Calculated properties

Formula & Space group & Case & Functional & Electron-phonon coupling λ \\
\hline
La6 Si2 Zn1 & Immm & - & linear response in r²SCAN & 0.58 \\
Nb3 Se2 & I4/mmm & - & linear response in r²SCAN & 0.40 \\
Ga2 Mg1 Sc2 & P4/mbm & - & linear response in r²SCAN & 0.41 \\
O1 Ti5 & C2/m & spin-orbit: if heavy & linear response in r²SCAN & 0.41 \\